DFT results

Mg3ZnTe4 in Pm-3m, cubic was studied in DFT (PBEsol), where its computed energy band gap equals 0.00 eV. Within DFT (PBE), CsRbAu2 in Fm-3m is found to have a cell volume per atom of 39.7 Å³ per atom. V3RuCN3 in P3m1 was studied in DFT (PBE), where its computed energy band gap equals 0.00 eV. HfSnTe4 in I-4, tetragonal was studied in DFT (PBE), where its calculated density equals 5.435 g/cm^3, its average nearest-neighbor distance ⟨d_NN⟩ equals 2.761 Å, its unit-cell edge length a equals 6.495 Å, its unit cell dimension c equals 11.70 Å and its avg. NN distance at the Te site (2 neighbors) equals 2.784 Å.